{"formula": "Be2H3BO5", "sg": "P1", "case": "atomically thin sheet, 1-layer-thick film", "xc": "rVV10", "heat of formation [eV per atom]": -1.9}
{"formula": "Pt2S3Se", "sg": "C2/m", "case": "sheet, 1 layer", "xc": "SevenNet-0+D3(BJ) (machine-learned potential)", "heat of formation [eV per atom]": -0.3}
{"formula": "Sr2CoReO6", "sg": "P21/c", "xc": "GGA-PBEsol", "remark": "not the ground state", "heat of formation [eV per atom]": -2.1}
{"formula": "MnCo3Ni4Al8", "sg": "I4/mmm", "xc": "rVV10", "heat of formation [eV per atom]": -0.6}
{"formula": "LaPtBi (lanthanum platinum bismuthide)", "sg": "P63mc", "xc": "r²SCAN", "heat of formation [eV per atom]": -1.1}
{"formula": "AgCu3", "sg": "R-3m", "xc": "BEEF-vdW", "remark": "doubtful: it includes the strain energy of another functional's geometry", "heat of formation [eV per atom]": 0.1}
{"formula": "HfS (hafnium monosulfide)", "sg": "I41md", "xc": "LDA", "remark": "doubtful: it includes the strain energy of another functional's geometry", "heat of formation [eV per atom]": -1.8}
{"formula": "NiNb2S4TeSe", "sg": "P-1", "xc": "r²SCAN", "remark": "doubtful: it includes the strain energy of another functional's geometry", "heat of formation [eV per atom]": -0.9}